First-principles data

Crystal  Case  Functional  Remark  log10(uptake rate on bare Si / uptake rate on Si<sub>2</sub>N<sub>2</sub>O) at 500 °C (lower bound)  log10(uptake rate on bare Si / uptake rate on Si<sub>2</sub>N<sub>2</sub>O) at 600 °C (lower bound)  Upper limit of the log10 uptake rate ratio, bare Si vs. Si<sub>2</sub>N<sub>2</sub>O, at 500 °C  Upper limit of the log10 uptake rate ratio, bare Si vs. Si<sub>2</sub>N<sub>2</sub>O, at 600 °C
bare Si(100), with buckled dimers (p(2×2)) versus amorphous Si2N2O with 1.7 NH2, 3.4 OH and 3.4 NH per nm²  initial uptake of (tert-butyl)phosphine with no inhibitor, precursor pressure of 10 Pa  transition-state theory on HSE06-D3(BJ)//r2SCAN+rVV10 (no better than guessing on published processes)  r2SCAN+rVV10 missed its lab check on sticking probabilities; first steps on ideal surfaces, not a film's selectivity; one patch of a glass that a learned potential made; the limits are for a further step that takes 1 s or no time; the slab has a lower form; this approach missed its lab check on selectivity; uptake on bare Si may be too low  10.2  8.0  14.7  14.9